{"formula": "TiO2", "sg": "Pnma", "case": "(010) surface, 5.6 Å film", "experiment": "TiO2 (anatase, I41/amd): ionisation energy 7.3 eV (valence band maximum relative to vacuum)", "xc": "revPBE", "ionization potential (IP) [eV]": 7.59}
{"formula": "orthorhombic ordered W₀.₅Mo₀.₅S₀.₅Se₁.₅", "sg": "Pmn2₁, #31", "xc": "r2SCAN+D3(BJ)", "volume per atom [Å3/atom]": 19.9}
{"formula": "WMoS4", "sg": "P-3m1", "case": "Br substituting for S (site 3 of 4), 1 in 32", "xc": "PET-MAD-S 1.6+D3(BJ) (machine-learned potential)", "substitution energy [eV]": 1.10}
{"formula": "B1 germanium carbide", "case": "(001) facet, film thickness 4.3 Å", "xc": "revPBE", "remark": "doubtful", "mean density of states in a window of roughly ±0.2 eV centred on EF [states/eV per atom]": 0.549}
{"formula": "SnGe", "sg": "Cm", "case": "P substituting for Ge (site 1 of 5), 1 in 15", "xc": "BLYP", "remark": "doubtful: it includes the strain energy of another functional's geometry", "substitution energy [eV]": 0.38}
{"formula": "cubic LuGa₃", "sg": "Pm-3m, #221", "xc": "r²SCAN", "Fermi velocity averaged over the Fermi surface [10⁵ m/s]": 8.304}
{"formula": "rhombohedral zinc zirconate", "sg": "R3c, #161", "case": "(11-20) facet, film thickness 5.3 Å", "xc": "revPBE", "CBM depth below vacuum [eV]": 2.89}
{"formula": "rhombohedral perovskite BiAlO₃", "case": "(11-20) facet, film thickness 10.7 Å", "xc": "PBEsol", "average nearest-neighbor distance [Å]": 1.940, "slab thickness between the outermost nuclei [Å]": 10.14, "minimum interatomic distance [Å]": 1.797}
{"formula": "monoclinic Pb₃ZrTi₂O₉", "sg": "Pm, #6", "case": "neutral Pb vacancy (VPb) (8-fold site), calculated in a cell of 30 atoms", "xc": "r²SCAN", "average outward breathing displacement of the defect's nearest neighbours [Å]": 0.221, "maximum atomic displacement in the host lattice [Å]": 0.722}
{"formula": "MoSi2-type Hf₂Cu", "case": "(100) facet, film thickness 6.3 Å", "xc": "PBE", "mean density of states in a window of roughly ±0.2 eV centred on EF [states/eV per atom]": 1.104}
{"formula": "Co2NiSi6", "sg": "Immm", "case": "(100) surface, 5.7 Å film", "xc": "MACE-MPA-0 (machine-learned potential)", "specific surface energy [J/m²]": 1.48}
{"formula": "trigonal PdNiAl₃", "sg": "P3m1, #156", "case": "neutral Al vacancy (VAl) (next to 6 Al, 3 Ni and 3 Pd), calculated in a cell of 30 atoms", "xc": "LDA", "mean density of states in a window of roughly ±0.4 eV centred on EF [states/eV per atom]": 0.306}